Calculated properties

AlSbO4 (P2/c), temperature: 300, carriers: electrons, doping: 19
functional: r2SCAN meta-GGA
static dielectric constant used in AMSET: 10.7
effective PO phonon energy ħω_PO: 81 meV
AMSET input longitudinal modulus: 396 GPa